Calculated properties

When LaRh2SnGe [P4/nmm] is calculated with r²SCAN, the elastic shear modulus is 44.9 GPa, the elastic modulus is 121 GPa, the Poisson's ratio (μ) is 0.35, the density ρ is 8.90 g/cc, the bulk modulus −V(∂P/∂V) is 131 GPa and the universal anisotropy is 0.26.
When MnIrCuGa [F-43m] is calculated with r²SCAN, the electronic DOS at the Fermi energy is 0.29 per eV per atom.
When PdNiRbF$_{6}$ [C2, #5] is calculated with r2SCAN+U, the opposite-spin valence band edge below the VBM is 0.88 eV and the energy separation between the spin-up and spin-down conduction band minima is 0.52 eV.
We ran r2SCAN + SOC on C$_{12}$H$_{12}$F$_{12}$ [P$\bar{1}$, #2] and found that its SOC-corrected r2SCAN band gap is 6.95 eV.
We ran r2SCAN shifted to the HSE06 gap + SOC on BiTa2O6F [Imma] and found that its static index of refraction (electronic only) is 2.18, its optical permittivity ε$_{opt}$ is 4.77, its refractive index at 589 nm is 2.27, its birefringence in the long-wavelength limit is 0.058, its refractive-index anisotropy at 589 nm is 0.070 and its V-number is 19.
When PmNd$_{2}$CeN$_{4}$ [P2/m, #10] is calculated with HSE06 (remark: 4f moments left out), the max abs(m) in Ce atomic spheres is 0.70 Bohr magnetons.
We ran r²SCAN on RhZnTeO$_{6}$ [P$\bar{3}$1c, #163] and found that its principal EFG component V$_{zz}$ at the Te site is 5.87 ×10²¹ V/m², its EFG asymmetry parameter η at the Te site is 0.00, its principal EFG component V$_{zz}$ at the O site is -11.7 ×10²¹ V/m², its EFG asymmetry parameter η at the O site is 0.46, its magnitude of the O quadrupole coupling constant is 7.25 MHz and its highest NQR transition frequency for O is 2.09 MHz.
When HgRbCs$_{2}$F$_{6}$ [Fm$\bar{3}$m, #225] is calculated with r²SCAN, the formation enthalpy is -2.33 eV per atom.